When Ce2Te3 (I-43d) is measured, the band gap is 1.2 eV. r2SCAN meta-GGA gives cerium(III) telluride [#62] a theoretical band gap of 0.27 eV.
In experiments on Ga2Te3 (sphalerite type, F-43m), the band gap is 1.1 eV. G0W0 with spin-orbit coupling gives gallium(III) telluride [#9] a theoretical band gap of 1.44 eV.
In experiments on Cu3S3Y (trigonal, P-3), the band gap is 1.78 eV (conductivity). r2SCAN meta-GGA predicts that Cu3S3Y [#148] has a theoretical band gap of 1.51 eV.
r2SCAN+rVV10 gives Al7La3Pt4 [#12] a theoretical band gap of 0.00 eV.
r2SCAN meta-GGA gives Fe13Si3 [#221] a theoretical band gap of 0.00 eV.
r2SCAN+rVV10 gives Ag16S24Sn7Te8VZn8 [#8] a theoretical band gap of 0.47 eV.
r2SCAN meta-GGA gives imiterite Ag2HgS2 a theoretical band gap of 0.88 eV.
HSE06 hybrid DFT gives C7S8SnY16 [#2] a theoretical band gap of 0.00 eV.